Calculated properties

r²SCAN predicts that PbFCl-type GdOCl has an average volume per atom of 17.4 A^3/atom.

r2SCAN+rVV10 predicts that TaI5 (#12) has a lattice energy (E_latt) of 197.3 kJ/mol.

r²SCAN gives LaIrAl2Si (#107) a formation enthalpy of -0.91 eV per atom.

r²SCAN gives HfPt5As (#123) a magnetic moment per atom of 0.00 μ_B/atom.